First-principles data

Formula & System & Theory & Remark & Mean Cl-Nb ICOHP for added Cl bonded to 1 Nb [eV] & avg. Cl-Nb bond order from ICOBI, added Cl on 1 Nb \\
\hline
initially bare NbN(100), after replacing 1.3 N per nm² by 3 Cl each & 0.78 nm² cell & r2SCAN+rVV10 & from a provisional projection & -4.57 & 0.76 \\